Formula  Symmetry  Functional  Result
Ge$_{3}$As$_{4}$  P6$_{3}$/m  PBEsol  volume 26.3 Å³/atom
Zn3CdTe4  P-43m  Stillinger-Weber (force field)  polycrystalline shear modulus in the Voigt-Reuss-Hill approximation 21.64 GPa; E$_{Hill}$ 57.21 GPa; stiffness matrix element C11 76.50 GPa; stiffness matrix element C12 42.07 GPa; stiffness matrix element C44 25.21 GPa; ν$_{H}$ 0.322